Simulation summary

Crystal & Space group & System & Method & Remark & Surface energy [J m⁻²] \\
\hline
BiAuPd4Mg2 (11-20) surface & R-3m, rhombohedral & 6.8 Å thick layer & DFT (PBEsol) & - & 1.05 \\
AuPdCa2 (010) surface & P21/m, monoclinic & 8.9 Å thick layer & r2SCAN meta-GGA & - & 0.88 \\
In2Ti4C (001) surface & I41/amd, tetragonal & 6.4 Å thick layer & BLYP & doubtful: it includes the strain energy of another functional's geometry & 0.66 \\
In5Te2Se2S & R3m & (11-20) surface, 6.2 Å film & SevenNet-l3i5 (machine-learned potential) & - & 0.16 \\
CoFe4Zr5 (101) surface & P4/mmm, tetragonal & 9.2 Å thick layer & PET-OMat-S (machine-learned potential) & - & 2.06 \\
Ti2N (11-20) surface & P-31m, trigonal & 10.2 Å thick layer & r2SCAN meta-GGA & - & 2.76 \\
PtZr4Si (101) surface & P4/mcc, tetragonal & 6.2 Å thick layer & HSE06 hybrid DFT & doubtful: it includes the strain energy of another functional's geometry & 1.92 \\
FeHf4 (100) surface & I4/m, tetragonal & 7.7 Å thick layer & r2SCAN meta-GGA & - & 2.10 \\
Ag3Al & C2/c & (001) surface, 4.7 Å film & DFT (PBEsol) & - & 0.98 \\
ordered In0.8Ga0.2As (100) surface & I-4, tetragonal & 19.0 Å thick layer & r2SCAN meta-GGA & - & 0.89 \\
TiMg (101) surface & P4/nmm, tetragonal & 10.9 Å thick layer & PET-OMat-S (machine-learned potential) & - & 1.23 \\
Ga2IrRuLa (100) surface & I-4m2, tetragonal & 6.5 Å thick layer & MACE-MPA-0 (machine-learned potential) & - & 1.51 \\
Nb5Pd4Au & P4/mmm & (110) surface, 5.9 Å film & DFT-LDA & doubtful: it includes the strain energy of another functional's geometry & 2.56 \\
Co3Fe4 (0001) surface & R-3m, rhombohedral & 5.7 Å thick layer & MEAM (force field) & - & 2.59 \\
ordered PbS0.6Se0.2Te0.2 (100) surface & Imm2, orthorhombic & 6.4 Å thick layer & MACE-MPA-0 (machine-learned potential) & - & 0.42 \\
TaPd3 & P21/m & (001) surface, 9.0 Å film & r2SCAN+SOC & doubtful: it includes the strain energy of another functional's geometry & 1.98 \\
Ni2Se3 (0001) surface & R-3c, rhombohedral & 5.2 Å thick layer & PBEsol+SOC & - & 0.61 \\
NbTi3 (010) surface & Amm2, orthorhombic & 7.9 Å thick layer & SevenNet-l3i5 (machine-learned potential) & doubtful & 1.49 \\
ordered HfAs0.5P0.5 (10-10) surface & R-3m, rhombohedral & 6.4 Å thick layer & DFT (PBEsol) & - & 1.61 \\
IrLa2 (10-10) surface & P-3m1, trigonal & 14.6 Å thick layer & r2SCAN meta-GGA & - & 0.91 \\
MgHN (110) surface & Ama2, orthorhombic & 3.5 Å thick layer & DFT (PBEsol) & - & 0.97 \\
ScHf3Pt2 & Pmc21 & (110) surface, 7.9 Å film & MS0 & doubtful: it includes the strain energy of another functional's geometry & 2.09 \\
Pb3Se2Te (11-20) surface & P-3m1, trigonal & 8.8 Å thick layer & DFT (PBEsol) & - & 0.35 \\
ZnNi2Y (001) surface & Pmma, orthorhombic & 6.5 Å thick layer & DFT (PBEsol) & - & 1.05 \\